{"formula": "In3Al2N3As2", "sg": "Cm, No. 8", "case": "neutral V_N center (site 2 of 3), 30-atom cell, from the pure elements", "xc": "r2SCAN+SOC", "remark": "doubtful: it includes the strain energy of another functional's geometry", "ΔEf [eV]": 2.36}
{"formula": "Sc2SiSe(11-20) slab", "sg": "R-3m, No. 166", "case": "5.7 Å film", "xc": "vdW-DF2", "computed Eg [eV]": 0.00}